ordered PbGe0.25Sn0.75 in Cm by vdW-DF2 → N(E) within ~0.2 eV of E_F 0.315 states/eV per atom
PdCu in R-3m, with the lattice vectors of PdAg by HSE06 → N(E) within ~0.2 eV of E_F 0.380 states/eV per atom, Fermi-surface average of v_F 7.699 10⁵ m/s
AlB2-type yttrium disilicide, uniaxial strain ε = +1.2% along [1-100] by HISS → N(E) within ~0.2 eV of E_F 0.536 states/eV per atom, Fermi-surface average of v_F 7.242 10⁵ m/s, uniaxial stress σ (positive in tension) -1.488 GPa
Au3Zn in Pm-3m by r2SCAN → N(E) within ~0.2 eV of E_F 0.299 states/eV per atom, direction-averaged Drude plasma frequency 8.107 eV, directionally averaged resistivity–mean free path product 9.028 10⁻¹⁶ Ω m²